First-principles data

non-crystalline Ta₂O₅, reaction Ta-O + CH3OH → Ta-OCH3 + H-O of one molecule with one Ta-O bond, in the product structure for one 1.9 Å bond of the attacked TaO6 unit, selected for low transition-state energy, the leaving O bridging 2 Ta at an angle of 130° | r2SCAN+rVV10 (remark: a learned potential made the glass; other bonds change too; the attacked bond doesn't fully break) | atoms-in-molecules (AIM) charge on the Ta undergoing attack 2.98 e | q_Bader(leaving O) -1.26 e | Bader effective charge of the O atom originating from the molecule -1.21 e | net Bader charge on the transferring H 0.67 e